Computed values

Q: What does DFT-r2SCAN give for Ta5W3 in P4/mmm?
A: The max. phonon frequency is 191 cm⁻¹, the average phonon frequency is 142 cm⁻¹, the Debye temperature from the first moment of the phonon density of states is 273 K, the largest gap in the vibrational density of states (VDOS) is 0 cm⁻¹, the ZPE is 26.4 meV per atom and the specific heat capacity at constant volume cV (T = 298 K) is 0.131 J/(g K).

Q: What does DFT-r2SCAN give for PrVO4 in I41/amd, No. 141?
A: The formation energy from the elements is -3.23 eV per atom.

Q: What does r2SCAN and r2SCAN+rVV10 give for AgScTe2 in P-3m1, No. 164?
A: The optical dielectric constant is 14.1, the lattice contribution to the static dielectric constant is 11.3, the optical index n is 3.75, the n_max − n_min is 0.127, the reflectivity below the band gap is 0.336 and the electronic polarizability αe is 20.2 Å³ per formula unit.

Q: What does r2SCAN+rVV10 and r2SCAN give for BiSF in Pnma, No. 62?
A: The electron Fröhlich coupling constant is 1.78, the conduction-band polaron binding energy is 62 meV and the effective LO phonon energy ħω_LO is 35 meV.

Q: What does r2SCAN+U give for Sr2Cr3O8 in P-1?
A: The root-mean-square displacement of Sr along one axis at 0 K is 0.039 angstrom, the root-mean-square displacement of Cr along one axis at 0 K is 0.037 angstrom and the root-mean-square displacement of O along one axis at 0 K is 0.055 angstrom.

Task: estimate the DFT-r2SCAN result for KZn4Sb3O12 in R3, No. 146 (for T = 600 K).
Answer: percentage ratio of third-order to harmonic forces under classical thermal sampling 22, 4ph percentage of the scattering rate of heat-carrying modes 12 and percentage of κ_lat carried by phonon coherences 18

Q: What does DFT-r2SCAN give for ordered Mg0.5Zn0.5O in R-3m, No. 166 (for T = 600 K)?
A: The κL is 5.4 W/m-K, the lattice thermal conductivity κl in the absence of isotopic disorder is 5.5 W/m-K, the phonon thermal conductivity for a grain size of 100 nm is 4.6 W/m-K, the phononic thermal diffusivity is 1.3 mm²/s, the heat capacity at constant volume (Cv) is 4.10 MJ/(m³ K) and the anharmonic linewidth/frequency (heat-capacity-weighted, %) is 6.5.

Q: What does r2SCAN+rVV10 give for Zn2P2Se6 in R-3, No. 148?
A: The formation energy from the elements is -0.38 eV per atom.

Q: What does HSE06 + spin-orbit coupling give for TaIrSi in Pnma, No. 62?
A: The σ/τ at zero doping and T = 300 K is 63 ×10¹⁸ per Ω m s, the σ/τ at zero doping and T = 600 K is 64 ×10¹⁸ per Ω m s and the σ/τ at zero doping and T = 900 K is 65 ×10¹⁸ per Ω m s.

Task: estimate the r2SCAN+rVV10 result for MgSiS3 in P21/m, No. 11.
Answer: specific heat capacity at constant volume cV (T = 298 K) 0.710 J/(g K)

Q: What does HSE06 + spin-orbit coupling give for electrons in CaPdF6 in R-3 (remark: The electrons are so heavy that they may hop rather than move in bands, which the calculation assumes)?
A: The maximum S²σ/τ at 300 K is 19 ×10¹⁰ W/(m K² s), the maximum S²σ/τ at 600 K is 17 ×10¹⁰ W/(m K² s) and the maximum S²σ/τ at 900 K is 13 ×10¹⁰ W/(m K² s).

Q: What does HSE06 + spin-orbit coupling give for electrons in AgGeSbO5 in C2/c?
A: The maximum S²σ/τ at 300 K is 2.3 ×10¹⁰ W/(m K² s), the maximum S²σ/τ at 600 K is 6.5 ×10¹⁰ W/(m K² s) and the maximum S²σ/τ at 900 K is 12 ×10¹⁰ W/(m K² s).

Q: What does DFT-r2SCAN give for Ag2ScInS4 in I-4 (at 300 K)?
A: The phonon frequency below which 50% of the heat is carried for a grain size of 100 nm is 25 cm⁻¹ and the phonon frequency below which 90% of the heat is carried for a grain size of 100 nm is 97 cm⁻¹.

Q: What does DFT-HSE06 give for BaSb2B4O12 in C2/c, No. 15?
A: The optical dielectric constant is 2.97, the optical index n is 1.72, the n_max − n_min is 0.090, the reflectivity below the band gap is 0.071 and the electronic polarizability αe is 21.2 Å³ per formula unit.

Q: What does DFT-r2SCAN give for NaBa4B3N6 in Im-3m, No. 229 (for T = 300 K)?
A: The frequency at 50% cumulative lattice thermal conductivity is 50 cm⁻¹ and the frequency at 90% cumulative lattice thermal conductivity is 115 cm⁻¹.

Task: estimate the r2SCAN+U+rVV10 result for MgNi3F8 in R-3m, No. 166 (for T = 300 K).
Answer: percentage ratio of third-order to harmonic forces under classical thermal sampling 21, 4ph percentage of the scattering rate of heat-carrying modes 9 and percentage of κ_lat carried by phonon coherences 4